1. Hf2CSe (R-3m, no. 166): rSCAN calculated band gap 0.0 eV
2. Y4Hf3ZrP4 (C2/m, no. 12): DFT-PBEsol density of states within about 0.4 eV of the Fermi level 0.802 states/eV per atom, shear modulus (Hill average) 63.26 GPa, Young's modulus (Hill average) 159.1 GPa, Poisson's ratio (Hill average) 0.258, longitudinal speed of sound in a polycrystal 5.026 km/s, transverse speed of sound in a polycrystal 2.872 km/s
3. ordered Sn0.25Ge0.125Si0.625 (P-42m, no. 111): DFT-PBEsol elastic constant C44 55.81 GPa, Poisson's ratio (Hill average) 0.239, Vickers hardness (empirical estimate) 6.935 GPa, longitudinal speed of sound in a polycrystal 5.817 km/s, transverse speed of sound in a polycrystal 3.406 km/s, elastic Debye temperature 391.9 K
4. niobium digermanide (Fddd, no. 70): DFT-HSE06 density of states within about 0.2 eV of the Fermi level 0.264 states/eV per atom, shear modulus (Hill average) 105.2 GPa, Young's modulus (Hill average) 257.6 GPa, Poisson's ratio (Hill average) 0.224, longitudinal speed of sound in a polycrystal 6.015 km/s, transverse speed of sound in a polycrystal 3.589 km/s
5. Mo2RhCu (Pmmm, no. 47): DFT (LDA) density of states within about 0.2 eV of the Fermi level 0.672 states/eV per atom, mean Fermi velocity 4.541 10⁵ m/s
6. CrMn2Ni (Fm-3m, no. 225), +3.6% (001) biaxial strain, out-of-plane dimension fixed: DFT-r2SCAN (remark: without LO-TO splitting) highest zone-center phonon 276 cm-1
7. InAl3P2As2 (Pmm2, no. 25): DFT (LDA) volume 22 Å³/atom
8. Ta2Se (P4/nmm, no. 129), +1% biaxial strain parallel to (001): rVV10 lowest optical phonon at the zone centre (negative if imaginary) 44.84 cm⁻¹